Computed values

When an interstitial F atom in GeSi3O8 [#154] is calculated with r2SCAN, against HSE06's band edges, the defect's donor level, below the conduction-band bottom is 5.56 eV, the defect's deepest level, from the nearer band edge is 2.00 eV and the defect's acceptor level, above the valence-band top is 2.00 eV.
When Cr on the B site in tetraboron carbide [#8] is calculated with r2SCAN, against HSE06's band edges, the defect's donor level, below the conduction-band bottom is 2.44 eV, the defect's acceptor level, above the valence-band top is 2.72 eV and the defect's deepest level, from the nearer band edge is 1.36 eV.
When F on the O site in W2Ta2O11 [#166] is calculated with r2SCAN+rVV10, against HSE06's band edges, the defect's donor level, below the conduction-band bottom is 0.67 eV and the defect's deepest level, from the nearer band edge is 0.67 eV.
We ran r2SCAN, against HSE06's band edges on Sb on Sn's site in Ti2SnO6 [P-31m] and found that its defect's donor level, below the conduction-band bottom is 0.44 eV, its defect's acceptor level, above the valence-band top is 3.03 eV and its defect's deepest level, from the nearer band edge is 0.44 eV.